Simulation summary

Formula  Symmetry  Case  Functional  Result  experiment
tetragonal KLaZr2O6  P4/mmm, tetragonal  -  PET-OMAD-S (machine-learned potential)  volume 14.1 Å³/atom  -
tin diselenide  -  freestanding sheet  PBE0@PBE  ionization potential 6.79 eV  -
trigonal ordered As2Se0.75S0.25  P3m1, trigonal  -  PBE+D3(BJ)  D(E) averaged from about 0.4 eV below to about 0.4 eV above EF 0.388 states/eV per atom  -
α-quartz silica  P3121, trigonal  +2% biaxial strain parallel to (0001), zero out-of-plane strain  PBE  lowest optical phonon frequency at Γ (imaginary shown as negative) 78.30 cm-1  -
tetragonal Gd2AsO2  I4/mmm, tetragonal  -  MACE-MPA-0 (machine-learned potential)  lowest optical phonon frequency at Γ (imaginary shown as negative) 13.62 cm-1  -
Ruddlesden-Popper Sr2MoO4  -  at p = 4 GPa  PBEsol  D(E) averaged from about 0.2 eV below to about 0.2 eV above EF 0.338 states/eV per atom  -
tetragonal strontium magnesium tungstate  -  uniaxial strain ∥ [001]: +1.6%, transverse dimensions constant  PBE  strain energy Es 2.189 meV per atom; uniaxial tensile stress (negative in compression) 3.310 GPa  -
Pt2AgCu  Fm-3m  -  EAM (force field)  elastic constant C11 84.44 GPa; elastic constant C12 155.1 GPa; elastic constant C44 53.36 GPa  -
tetragonal Ba2ZrRuO6  P4/mmm, tetragonal  fixed Sr2ZrRuO6 cell  r2SCAN+rVV10  calculated bandgap 0.00 eV  -
rhombohedral BaAl2HfO6  R32, rhombohedral  -  PBE  density ρ 6.912 g cm⁻³; mean NN distance 2.016 Å; lattice parameter a 5.401 Å; c-axis length 13.29 Å  -
cubic EuAu2Sn  Fm-3m, cubic  +2.4% equibiaxial strain in (110)  MACE-MPA-0 (machine-learned potential)  volume 23.8 Å³/atom  -
monoclinic CaHfRu4Ge4  C2/m, monoclinic  under +3.6% shear between [001] and [010]  MACE-MPA-0 (machine-learned potential)  strain energy Es 6.023 meV per atom; shearing stress 3.004 GPa  -
cubic scandium nitride  -  -  PBE0  calculated bandgap 1.57 eV  band gap = 0.9 eV
cubic InPtAgGa  F-43m, cubic  -  PBE  average electron speed at the Fermi level 8.852 10⁵ m/s  -
TaAlN2  P-3m1  -  SevenNet-l3i5 (machine-learned potential)  E_f -1.01 eV per atom  -
cubic zirconium disulfide  Fm-3m, cubic  -  PBE+D3(BJ)  volume 19.8 Å³/atom  -